Simulation summary

According to r2SCAN meta-GGA, Ba$_{2}$PtH$_{4}$ (space group No. 139) has a cell volume per atom of 17.4 Å^3/atom.
At the HSE06 hybrid DFT level, W$_{2}$Mo$_{2}$SiGe$_{7}$ (space group No. 107) shows an electronic density of states near the Fermi level (within about 0.4 eV) of 0.121 states/eV per atom and a formation energy referenced to the P4/mmm phases of WMoGe$_{4}$ and WMoSi$_{4}$ of 12.09 meV atom⁻¹.
At the vdW-DF2 level, YCoH$_{6}$ (space group No. 166) shows an elastic constant C$_{13}$ of 36.46 GPa, an elastic constant C$_{33}$ of 133.1 GPa, an elastic constant C$_{44}$ of 32.76 GPa, a ν$_{H}$ of 0.253, a speed of sound (longitudinal, polycrystalline) of 5.822 km s⁻¹ and a v$_{t}$ (polycrystal) of 3.347 km s⁻¹.
According to DFT-LDA, LaAgZnAs2 (space group P3m1) has a cell volume per atom of 21.4 Å^3/atom.
According to r2SCAN meta-GGA, Hf2TaN3 (space group C2/m) has a lattice constant a of 5.472 angstrom, a b of 9.550 angstrom, a lattice constant c of 3.167 angstrom, a mass density of 14.26 g/cc, an average distance from each atom to its closest neighbor of 2.223 angstrom and an average bond length from Hf to its 6 closest atoms of 2.234 angstrom.
At the DD-RSH-CAM level, Li$_{2}$TeI$_{6}$ (space group No. 162) shows a computed E$_{g}$ of 2.97 eV.
At the MS2 level, CsH$_{2}$I (space group No. 59) (under biaxial strain of +0.8% in the (001) plane) shows a computed E$_{g}$ of 4.85 eV.
According to PET-MAD-S 1.6 (machine-learned potential), Fr$_{4}$ZnAs$_{2}$ (space group No. 166) has an elastic constant C$_{44}$ of 1.95 GPa, an ω$_{max}$(Γ) of the simulation cell of 342.2 cm^-1, a ν$_{H}$ of 0.395, a speed of sound (longitudinal, polycrystalline) of 1.925 km s⁻¹, a v$_{t}$ (polycrystal) of 0.802 km s⁻¹ and a Debye temperature (elastic) of 75.38 K.
At the optB88-vdW level, TaNb$_{4}$W (space group No. 12) shows an electronic density of states near the Fermi level (within about 0.4 eV) of 1.210 states/eV per atom.
At the r2SCAN meta-GGA level, Ag$_{2}$VPO$_{6}$ (space group No. 12) (remark: without LO-TO splitting) shows an ω$_{max}$(Γ) of 1064 cm^-1.
At the r2SCAN meta-GGA level, MgPt$_{2}$Ni (space group No. 12) shows a lattice constant a of 5.601 angstrom, a b of 7.113 angstrom, a lattice constant c of 2.829 angstrom, a mass density of 13.94 g/cc, an average distance from each atom to its closest neighbor of 2.668 angstrom and an average bond length from Ni to its 12 closest atoms of 2.718 angstrom.
According to GGA-PBEsol, In$_{2}$Ga$_{2}$SbN$_{5}$ (space group No. 160) has a cell volume per atom of 14.2 Å^3/atom.